Calculated properties

[r2SCAN] K4PbO4 in P-1: highest polar longitudinal optical phonon frequency = 582 cm-1
[r2SCAN] PbReO4Cl in Pmn21, no. 31: highest polar longitudinal optical phonon frequency = 1007 cm-1
[r2SCAN] NaTbO2 in I41/amd, no. 141: highest polar longitudinal optical phonon frequency = 577 cm-1
[r2SCAN] half-Heusler TiNiSn in F-43m: highest polar longitudinal optical phonon frequency = 290 cm-1
[r2SCAN] SrBi4Si3O13 in P63, no. 173: highest polar longitudinal optical phonon frequency = 1006 cm-1
[r2SCAN] CoAuS2 in R-3m, no. 166: highest polar longitudinal optical phonon frequency = 430 cm-1
[r2SCAN+U and HSE06] CaBiCoO5 in P21/c: highest polar longitudinal optical phonon frequency = 702 cm-1
[r2SCAN] MgSeO3 in Pnma, no. 62: highest polar longitudinal optical phonon frequency = 823 cm-1
[r2SCAN] orthorhombic Nd2TiO5: highest polar longitudinal optical phonon frequency = 868 cm-1
[r2SCAN] Ba2Ge5Si3O18 in P-6, no. 174: highest polar longitudinal optical phonon frequency = 1132 cm-1
[r2SCAN and r2SCAN+rVV10] AuSbS2 in C2/c, no. 15: highest polar longitudinal optical phonon frequency = 347 cm-1
[r2SCAN and r2SCAN+rVV10] AuPS4 in P-1, no. 2: highest polar longitudinal optical phonon frequency = 619 cm-1
[r2SCAN+U and PBEsol+U] stibivanite-2O (VSb2O5): highest polar longitudinal optical phonon frequency = 1019 cm-1
[r2SCAN+U+rVV10 and HSE06] Fe3Sb2O4Br4 in Cmce (remark: has imaginary modes): highest polar longitudinal optical phonon frequency = 709 cm-1
[r2SCAN and r2SCAN+rVV10] Ca3Te2S in P-3m1, no. 164: highest polar longitudinal optical phonon frequency = 287 cm-1
[r2SCAN] LaSe2F in P-1, no. 2: highest polar longitudinal optical phonon frequency = 357 cm-1
[r2SCAN+U and HSE06] La2CuFeO6 in P21/c, no. 14: highest polar longitudinal optical phonon frequency = 626 cm-1
[r2SCAN and HSE06] calcite-type YbBO3: highest polar longitudinal optical phonon frequency = 1382 cm-1
[r2SCAN+U and HSE06] Ba2CoSi2O7 in C2/c: highest polar longitudinal optical phonon frequency = 1048 cm-1
[r2SCAN] BaBi2Ga2O7 in C2, no. 5: highest polar longitudinal optical phonon frequency = 774 cm-1
[r2SCAN] BaAl(BO3)F2 in P63/m, no. 176: highest polar longitudinal optical phonon frequency = 1383 cm-1
[r2SCAN and r2SCAN+rVV10] Sn3WO6 in C2/c, no. 15: highest polar longitudinal optical phonon frequency = 905 cm-1
[r2SCAN and r2SCAN+rVV10] GeAsTe3 in P-31m, no. 162: highest polar longitudinal optical phonon frequency = 235 cm-1
[r2SCAN and r2SCAN+rVV10] Bi3SbTe6 in R-3m, no. 166: highest polar longitudinal optical phonon frequency = 150 cm-1